First-principles data

ordered CuIn0.5Ga0.5Te2 (space group I-4, no. 82)
functional: r2SCAN+D3(BJ)
lowest q = 0 optical phonon frequency ν_opt (minus sign if imaginary): 37.02 cm⁻¹

Au5SiP (space group P4/mmm, no. 123)
functional: PBEsol
electronic DOS in a window of about ±0.2 eV centered on the Fermi energy: 0.291 states/eV per atom
Voigt–Reuss–Hill shear modulus: 22.55 GPa
modulus of elasticity (Hill average): 64.17 GPa
stiffness matrix element C11: 170.2 GPa
stiffness matrix element C12: 109.7 GPa
stiffness matrix element C13: 131.7 GPa

3R-tantalum diselenide (space group R3m, no. 160), at 2 GPa
functional: HSE06+D3(BJ)
remark: without LO-TO splitting
maximum zone-center phonon frequency (no LO-TO splitting): 272 cm⁻¹

TaRu2Ag (space group I-4m2, no. 119)
functional: PBEsol
remark: doubtful
ρ(300 K): 101.9 μΩ cm

Li3NbO4 (lithium orthoniobate) (space group I4/mmm, no. 139)
functional: HSE06
computed E_g (direct): 2.729 eV

ordered PbS0.25Te0.75 (space group C2/m, no. 12), +1.5% uniaxial strain along [010]
functional: PBEsol
remark: without LO-TO splitting
maximum zone-center phonon frequency (no LO-TO splitting): 156 cm⁻¹

SrPdSb (space group P-6m2), +2% uniaxial strain along [1-100]
functional: HSE06
electronic DOS in a window of about ±0.2 eV centered on the Fermi energy: 0.461 states/eV per atom
⟨v_F⟩: 6.429 10⁵ m/s
E_strain: 1.045 meV per atom
uniaxial tensile stress (negative in compression): 0.699 GPa

TiZnGa2 (space group P4/mmm, no. 123)
functional: PBEsol
e-ph resistivity at 300 K (I ∥ ab): 7.815 μΩ cm
phonon contribution to the c-axis resistivity at 300 K: 7.015 μΩ cm
e-ph coupling constant: 0.174
mean free path of electrons at 300 K: 19.02 nm

Cd2ZnSeTe2 (space group C222, no. 21)
functional: PBEsol
remark: without LO-TO splitting
maximum zone-center phonon frequency (no LO-TO splitting): 195 cm⁻¹

RhAg4 (space group I4/m)
functional: PBEsol
B_0: 143 GPa

TiPdNiAl (space group F-43m)
functional: HSE06
computed band gap: 0.00 eV

beta-ZrSi (space group Cmcm)
functional: PBEsol
remark: doubtful
⟨v_F⟩: 4.878 10⁵ m/s